Sr(OH)2·H2O (Pmc21): calculated and measured properties

Formation energy
- calculated, PBE+D3(BJ): -1.618 eV/atom
- calculated, r2SCAN+rVV10: -1.678 eV/atom
- calculated, MACE-MPA-0+D3(BJ) (machine-learned potential): -1.774 eV/atom
- calculated, r2SCAN meta-GGA: -1.638 eV/atom
- measured: -302.3 kcal/mol for Sr(OH)2(H2O), or -1.639 eV/atom (formation enthalpy, 298 K)